Simulation summary

HSE06 hybrid DFT gives neutral antisite vanadium on the Mo sublattice (next to 6 Te) in Mo2V2S5Te3 (P3m1, No. 156) (simulation box of 36 atoms) a near-Fermi-level density of states (DOS, window half-width ≈ 0.4 eV) of 0.157 states/eV per atom, a near-E_F spin polarization of -9.07 %, a total spin moment m_s of the cell of 7.513 μ_B and a largest atomic spin magnetic moment of 1.449 μ_B.

MACE-MPA-0 (machine-learned potential) gives Au3GaSn (P21/m, No. 11) a formation energy from the elements of -0.15 eV per atom.

HSE06 hybrid DFT predicts that a neutral Cr vacancy in Cr2TiO4 (Fddd) (28-atom cell) has a mean outward relaxation of the nearest neighbours around the defect of 0.164 Å and a maximum host-atom displacement of 0.621 Å.

HSE06 hybrid DFT predicts that the (110) surface of CaV2O6 (C2/c) (14.0 Å film) has a surface formation energy of 0.38 J/m².

DD-RSH-CAM gives InGa3Al4As8 (C2, No. 5) a computed widest gap in the density of states around E_F of 1.645 eV and a computed E_gap (HOMO-LUMO) of 1.645 eV.

DFT (PBEsol) predicts that C incorporated on the N sublattice (C_N) (next to 3 Ga and 1 Sc) in ScIn2Ga3N6 (P3m1, No. 156) (1 out of 24) has a total spin moment m_s of the cell of 1 μ_B and a largest atomic spin magnetic moment of 0.446 μ_B.

HSE06 hybrid DFT gives the (11-20) surface of Sc4InGaN2 (P-6m2) (4.8 Å film) (remark: doubtful: it includes the strain energy of another functional's geometry) a surface formation energy of 1.54 J/m².

DFT (PBEsol) gives a (100) film of AuGeTe4 (about 10 Å thick (on the ordered crystal's own axes)) a lattice constant a of 4.184 Å, a lattice constant b of 7.084 Å, a mean nearest-neighbor separation of 2.779 Å and a distance between the outermost atomic planes of 8.177 Å.

DFT-LDA gives a (100)-oriented surface of NbPd (C2/m, No. 12) (4.5 Å thick layer) a computed electronic band gap of 0.00 eV.

HSE06 hybrid DFT predicts that BeAs2 (P21/c) has a computed electronic band gap of 1.43 eV.

mTASK predicts that Li2MnBr4 (Cmmm, No. 65) has a largest atomic spin magnetic moment of 4.675 μ_B.

OFR2 gives a neutral Mg vacancy (V_Mg) (site 2 of 3) in Mg9LaY2 (C2/m, No. 12) (simulation box of 36 atoms) a near-Fermi-level density of states (DOS, window half-width ≈ 0.4 eV) of 0.905 states/eV per atom.

r2SCAN meta-GGA gives Nb incorporated on the Ti sublattice (Nb_Ti) in L12 TiRh3 (1 out of 8) a lattice constant a of 3.826 Å, an average distance from the impurity site to the 12 nearest atoms of 2.716 Å and a change in average atomic volume of 0.451 %.

HSE03 predicts that a (100)-oriented surface of LaFe2AlO6 (Imm2, No. 44) (8.4 Å thick layer) has a computed electronic band gap of 1.86 eV.

PET-OMAD-S (machine-learned potential) predicts that Mo5Ir4Rh (P4/mmm) has a cell volume per atom of 14.5 Å³ per atom.

r2SCAN meta-GGA gives a neutral Ga vacancy (V_Ga) (4-fold site) in In2Ga4N5As (P3, No. 143) (simulation box of 36 atoms) a mean outward relaxation of the nearest neighbours around the defect of 0.223 Å and a maximum host-atom displacement of 0.235 Å.

HSE06 hybrid DFT predicts that a (10-11)-oriented surface of Zr2N2Se (P63/mmc, No. 194) (12.2 Å thick layer) has a computed direct band gap of 1.893 eV.

rMS-RPBEl gives a (110)-oriented surface of B2 FeSi (5.8 Å thick layer) a work function φ of 4.78 eV.

r2SCAN meta-GGA gives Mo2CoNi (P4/mmm, No. 123) a lattice constant a of 3.733 Å and a lattice parameter c of 3.715 Å.

DFT (PBEsol) predicts that Cs2RbGaF6 (Fm-3m) has a cell volume per atom of 19.0 Å³ per atom.

MACE-MPA-0 (machine-learned potential) gives Ta2WMoC4 (P3m1, No. 156) a bulk modulus B_0 of 369 GPa.

r2SCAN meta-GGA predicts that a neutral K vacancy (V_K) (10-fold site) in K3OBr (P4/mbm, No. 127) (simulation box of 30 atoms) has a total spin moment m_s of the cell of 1 μ_B and a largest atomic spin magnetic moment of 0.311 μ_B.

DFT-LDA gives a (0001)-oriented surface of HfGe2 (P6222, No. 180) (11.6 Å thick layer) (remark: doubtful) a near-Fermi-level density of states (DOS, window half-width ≈ 0.2 eV) of 0.514 states/eV per atom.

OFR2 predicts that neutral antisite Mg on the Al sublattice (Mg_Al) (site 2 of 4) in Mg3LaAl8 (P3, No. 143) (simulation box of 36 atoms) has a near-Fermi-level density of states (DOS, window half-width ≈ 0.4 eV) of 0.436 states/eV per atom.